DFT results

Au<sub>5</sub>YLa<sub>4</sub> (P4/mmm, No. 123) was studied in r2SCAN, where its electrons per atom (filled shells, La 5d) equals 2.2, its band centre from the Fermi level (filled shells, La 5d) equals -2.38 eV, its electrons per atom (filled shells, La 4f) equals 0.2, its band centre from the Fermi level (filled shells, La 4f) equals -2.03 eV, its electrons per atom (filled shells, Y 4d) equals 2.1 and its band centre from the Fermi level (filled shells, Y 4d) equals -2.63 eV. Ba<sub>2</sub>Zn<sub>2</sub>P<sub>2</sub>O<sub>11</sub>Te (P2<sub>1</sub>/c, No. 14) was studied in r2SCAN, where its electrons per atom (filled shells, Ba 5p) equals 5.9, its band centre from the valence band top (filled shells, Ba 5p) equals -10.35 eV, its electrons per atom (filled shells, Zn 3d) equals 9.9, its band centre from the valence band top (filled shells, Zn 3d) equals -4.30 eV, its electrons per atom (filled shells, P 3p) equals 1.0 and its band centre from the valence band top (filled shells, P 3p) equals -4.96 eV.